First-principles data

We ran DD-r2SCAN + one-dimensional multiphonon theory with HSE06 coupling on a nitrogen-for-carbon substitution complexed with interstitial nitrogen in 4H-carborundum (P63mc) (on the hexagonal site of C, net spin 1 μB at charge +1 and 0 μB at charge 0, in a metastable form at charge +1) (remark: such values missed their lab check badly, and real capture can be far faster) and found that its hole trapping cross-section at 300 K, direct multiphonon mechanism, trap charge 0 before capture is 5e-16 cm².
We ran HISS + one-dimensional multiphonon theory with HSE06 coupling on a gallium-for-aluminum substitution complexed with an oxygen vacancy in α-aluminum(III) oxide (R-3c) (net spin 0 μB at charge 0 and 1 μB at charge -1) (remark: such values missed their lab check badly, and real capture can be far faster) and found that its direct non-radiative multiphonon capture cross-section for electrons at 300 K, defect initially in charge state 0 is 1.1e-15 cm².
We ran HISS + one-dimensional multiphonon theory with HSE06 coupling on a tin-for-hafnium substitution complexed with a tantalum-for-hafnium substitution in monoclinic hafnium(IV) oxide (net spin 0 μB at charge -1 and 1 μB at charge -2, in a metastable form at charge -1) (remark: such values missed their lab check badly, and real capture can be far faster) and found that its direct non-radiative multiphonon capture cross-section for electrons at 300 K, defect initially in charge state -1 is 4.2e-16 cm².
When an arsenic-for-silicon substitution complexed with a zirconium-for-silicon substitution in alpha-quartz silicon(IV) oxide (P3221) (net spin 1 μB at charge 0 and 0 μB at charge -1) is calculated with r2SCAN + one-dimensional multiphonon theory with HSE06 coupling (remark: one charge is never the lowest (negative U); such values missed their lab check badly, and real capture can be far faster), the direct non-radiative multiphonon capture cross-section for electrons at 300 K, defect initially in charge state 0 is 6.7e-19 cm².
We ran r2SCAN + one-dimensional multiphonon theory with HSE06 coupling on a gallium-for-hafnium substitution complexed with an oxygen vacancy in hafnium zirconate (Pc) (on the O site with 2 Hf + 1 Zr neighbours at a mean 2.11 Å, net spin 1 μB at charge -2 and 0 μB at charge -3) (remark: it has rearranged away from the named sites; such values missed their lab check badly, and real capture can be far faster) and found that its direct non-radiative multiphonon capture cross-section for electrons at 300 K, defect initially in charge state -2 is 1.7e-21 cm².
We ran HSE06 + one-dimensional multiphonon theory on a magnesium-for-gallium substitution complexed with interstitial hydrogen in zinc blende gallium monoarsenide (F-43m) (net spin 1 μB at charge -1 and 0 μB at charge -2, in a metastable form at charge -1) (remark: one charge is never the lowest (negative U); the pair isn't bound at some charges; depends on the cell's size; from an extrapolated curve; other routes probably dominate; such values missed their lab check badly, and real capture can be far faster) and found that its hole trapping cross-section at 300 K, direct multiphonon mechanism, trap charge -2 before capture is 5.3e-15 cm², its hole trapping cross-section at 150 K, direct multiphonon mechanism, trap charge -2 before capture is 9.3e-16 cm², its hole trapping cross-section at 450 K, direct multiphonon mechanism, trap charge -2 before capture is 1.6e-14 cm², its direct multiphonon rate coefficient for hole capture at T = 300 K into the defect with initial charge q = -2 is 8.1e-08 cm³/s and its E_a of the hole-capture cross-section σ_p(T) around 300 K (initial charge state q = -2) is 0.07 eV.
When an yttrium-for-zirconium substitution in m-zirconium(IV) oxide (net spin 1 μB at charge 0 and 0 μB at charge -1) is calculated with DD-r2SCAN + one-dimensional multiphonon theory with HSE06 coupling (remark: the same atoms are lower as another defect; the carrier changes its orbital on the way; the host also self-traps holes; from an extrapolated curve; near or past the s-wave limit, so it only shows fast capture; such values missed their lab check badly, and real capture can be far faster), the hole trapping cross-section at 300 K, direct multiphonon mechanism, trap charge -1 before capture is 1.2e-12 cm².
We ran HSE06 + one-dimensional multiphonon theory on an iron-for-gallium substitution complexed with interstitial fluorine in wurtzite gallium mononitride (P63mc) (net spin 3 μB at charge +1 and 4 μB at charge 0, in a metastable form at charge +1) (remark: the same atoms are lower as another defect; the pair isn't bound at some charges; one charge would lose its carrier to a band; from an extrapolated curve; such values missed their lab check badly, and real capture can be far faster) and found that its hole trapping cross-section at 300 K, direct multiphonon mechanism, trap charge 0 before capture is 2.7e-15 cm², its hole trapping cross-section at 150 K, direct multiphonon mechanism, trap charge 0 before capture is 9.7e-16 cm², its hole trapping cross-section at 450 K, direct multiphonon mechanism, trap charge 0 before capture is 4.4e-15 cm², its direct multiphonon rate coefficient for hole capture at T = 300 K into the defect with initial charge q = 0 is 2.7e-08 cm³/s and its E_a of the hole-capture cross-section σ_p(T) around 300 K (initial charge state q = 0) is 0.04 eV.